First-principles data

We ran r2SCAN on orthorhombic ordered Cs0.5Rb0.5GdO2 in #59 and found that its calculated band gap is 3.63 eV.

We ran G0W0 with spin-orbit coupling on Y4Ta12O35S in Cm and found that its calculated band gap is 3.39 eV.

When tetragonal ordered MgSn0.5Si0.5N2 in #121 is calculated with r2SCAN, the calculated band gap is 1.82 eV.

We ran DD-r²SCANH with spin-orbit coupling on kyawthuite (bismuth antimonate) and found that its calculated band gap is 4.83 eV.

We ran HSE06 on orthorhombic AlCsGeO4 in #28 and found that its calculated band gap is 4.66 eV.

When tetragonal ordered Cu3Ta0.2Nb0.8S4 in #111 is calculated with HSE06, the calculated band gap is 2.65 eV.

When monoclinic ZrCa11C24 in #12 is calculated with r²SCANh, the calculated band gap is 1.14 eV.

We ran HSE06 on KNaLa2TiVO8 in P4mm and found that its calculated band gap is 2.65 eV.

We ran HSE06 on triclinic Na3GaP2O8 in #2 and found that its calculated band gap is 6.22 eV.

We ran HSEsol on trigonal Ga7In7Ag13IO28 in #143 and found that its calculated band gap is 1.59 eV.

When cubic Nb2Cu3K3O2Te6 in #199 is calculated with HSE06, the calculated band gap is 2.00 eV.

When Zr3TaN4 in P4/mmm is calculated with PBEsol, the calculated band gap is 0.00 eV.

We ran HSE06+D3 on monoclinic Mo2NaO4F5 in #5 and found that its calculated band gap is 5.24 eV.

When rhombohedral LuKTe2 in #166 is calculated with HSE06, the calculated band gap is 2.09 eV.

When tetragonal SnZnMgO4 in #91 is calculated with HSE06, the calculated band gap is 4.03 eV.

When InCrNbO7 in P-1 is calculated with DD-r²SCANH with spin-orbit coupling, the calculated band gap is 5.12 eV.

When orthorhombic MoV2HfO10 in #31 is calculated with HSE06, the calculated band gap is 3.37 eV.

We ran HSE06 on triclinic CaFe4As2O24S4 in #2 and found that its calculated band gap is 3.77 eV.

We ran r2SCAN on cubic SnIn3Pt2 in #224 and found that its calculated band gap is 0.00 eV.

When orthorhombic ZnPb2SeF4 in #44 is calculated with HSE06, the calculated band gap is 2.88 eV.

We ran HSE06 on tetragonal Ba4KGeSe4 in #111 and found that its calculated band gap is 0.60 eV.

We ran HSE06 on orthorhombic SnAl2S4 in #52 and found that its calculated band gap is 2.41 eV.

When indium(III) antimonide is calculated with HSE06, the calculated band gap is 0.37 eV. Experiment gives it a band gap of 0.18 eV (cubic, 300 K).

We ran HSE06 on AlCrF6 in R-3 and found that its calculated band gap is 5.63 eV.